Computed values

crystal; space group; case; functional; remark; result; experimental value
Na3TaF8; C2/c; +2% biaxial strain in the (100) plane; GW (G₀W₀@PBE); -; computed smallest direct gap 9.069 eV; -
NaMnPO₅; #2; -; evGW@r2SCAN; -; computed smallest direct gap 3.413 eV; -
antifluorite dirubidium oxide; #225; at a pressure of 1.5 GPa; PBEsol; -; computed smallest direct gap 2.461 eV; -
BeP₂ (beryllium diphosphide); #14; at a pressure of 5 GPa; r2SCAN; -; computed smallest direct gap 1.228 eV; -
La₃Ag₃Sb₄; #220; -; HSE06; -; computed smallest direct gap 0.905 eV; -
LuSeO₃F; #2; -; HSE06; doubtful; computed smallest direct gap 5.633 eV; -
C₁₂H₁₂CrO₆; #146; -; EV93; -; computed smallest direct gap 3.282 eV; -
AgCdGaTe₂Se; #9; (100)-plane biaxial strain: +3%; PBEsol+D3; doubtful: the gap is so narrow that the bands may be crossed or inverted; computed smallest direct gap 0.191 eV; -
CaMgPH; P63mc; -; GLLB-SC; -; computed smallest direct gap 3.917 eV; -
stibnite antimony(III) sulfide; #62; -; CAM-B3LYP; -; computed smallest direct gap 4.518 eV; smallest direct gap = 1.72 eV (single crystal, optical absorption)
SiNH6F; R3m; at 1 GPa; rev-vdW-DF2; -; computed smallest direct gap 4.870 eV; -
BaCaHf₂O₆; #123; -; PBEsol; -; computed smallest direct gap 3.658 eV; -
S; P21/c; at 4 GPa; rev-vdW-DF2; -; computed smallest direct gap 1.916 eV; -
C₂N₂Te₃; #62; (100)-plane biaxial strain: +2.4%; rev-vdW-DF2; -; computed smallest direct gap 1.532 eV; -
Hf2SnS3Se3; P3m1; -; rev-vdW-DF2; -; computed smallest direct gap 1.079 eV; -
Pt₃TeS₃Se₂; #156; (0001)-plane biaxial strain: -3%; M06-SX; doubtful; computed smallest direct gap 1.560 eV; -
In₃GaTeSe₃; #160; -0.8% axial strain in the [112̄0] direction; HSE06+D3; -; "computed smallest direct gap 0.930 eV; energy relative to the unstrained cell 0.386 meV/atom; uniaxial stress, positive in tension -0.508 GPa"; -
Pb₂LiCuS₂F₂; #115; (001)-plane biaxial strain: -2.4%; PBE0-1/3; -; computed smallest direct gap 3.542 eV; -
SnGaSiN₃; #9; -; DD-r2SCANH; -; "computed smallest direct gap 3.224 eV; median energy of the optical transitions 6.810 eV"; -
CClN; #107; at a pressure of 1.5 GPa; PBEsol+D3(BJ); -; computed smallest direct gap 4.317 eV; -
PoAsBr; P3m1; -; CAM-B3LYP; -; computed smallest direct gap 2.499 eV; -
Hf3Si2GeN8; Cm; at 10 GPa; GW (G₀W₀@PBEsol); -; computed smallest direct gap 1.583 eV; -
In₃GaSe₃S; #8; -; v2-sregTM; -; computed smallest direct gap 0.979 eV; -
Ge₂Bi₂S₅; #164; -; r2SCANh; -; "computed smallest direct gap 1.139 eV; median energy of the optical transitions 3.285 eV"; -